Calculated properties

gas-phase dissociative ionization e⁻ + GeMe(OH) → GeMe⁺ + OH + 2 e⁻ / PBE0-D3(BJ)//ωB97X-D3(BJ) (remark: not checked against measurements) / thermodynamic threshold energy at 0 K 11.29 eV
gas-phase dissociative ionization e⁻ + ZnEt(NMe2) → ZnEt + NMe2⁺ + 2 e⁻ / r2SCAN-D4//ωB97X-D3(BJ) (remark: not checked against measurements; a ground state's spin is unsure; the ion is taken intact, though it has a lower isomer) / thermodynamic threshold energy at 0 K 11.29 eV
gas-phase DEA reaction AlCl3(CO) + e⁻ → AlCl2(CO) + Cl⁻ / B2GP-PLYP-D3(BJ)//ωB97X-D3(BJ) (remark: not checked against measurements) / thermodynamic threshold energy at 0 K 1.53 eV
gas-phase dissociative ionization e⁻ + Hguan → (CH3)2NC(NH)NCH(CH3)2⁺ (rearranged) + iPr + 2 e⁻, parent molecule: N,N'-diisopropyl-N'',N''-dimethylguanidine / ωB97M-V//ωB97X-D3(BJ) / thermodynamic threshold energy at 0 K 8.76 eV